Computed values

## pristine (100) face of TiN, ordered monolayer of the alkyne C12H5F17 (R-C≡CH → RCC* + ½ H2, R = 1H,1H,2H,2H-perfluorodecyl), 2.8 molecules/nm², 1 per cell
rev-vdW-DF2 results
remark: this kind of calculation missed its lab check; such changes were mostly too negative
change in work function on coating: 1.50 eV

## m-ZrO2(010) with TiN(001) top and bottom electrodes, Ti atom (bonded to 5 N at 2.08 to 2.14 Å and 1 O at 2.09 Å; bonded to the added O; 2.1 Å into the electrode from the electrode's outer plane) at O on N's site (in the electrode's outer plane) in a stack
r2SCAN ΔSCF results
remark: atoms' shifts narrowly missed their lab check; one small model of the interface; the stack has a lower, rebuilt form; the stack's own moments are left out
core-level Ti 2p3/2 binding energy (from the Fermi level, calibrated to one measured line): 455.07 eV
core-level Ti 2p binding-energy shift (relative to the mean line inside the electrode without the defect): -0.05 eV

## AlTi2C in P6_3/mmc, hexagonal, point defect In_C
optB86b-vdW on r2SCAN geometries results
remark: not checked against measurements
solution energy (against bulk In and diamond): 7.63 eV

## amorphous HfO2 surface at a coverage of 6.7 F atoms per nm², F atom (bonded to Mo, and to Hf of the surface; one of 3 alike) of intact adsorbed MoF6, adsorbed at an areal density of 0.84/nm²
r2SCAN on r2SCAN+rVV10 geometries results
remark: one small patch, and a learned potential made the glass; the surface is metastable, as it has a lower form; a bond of the surface opens
Bader charge of F (ground state): -0.69 e
Bader charge of F (with the core hole, counting its charge): -0.01 e
adsorbate's gain of Bader electrons with the core hole (which overstates the charge transfer): 0.21
range of the initial-state F 1s shifts over the like atoms (highest less lowest): 0.36 eV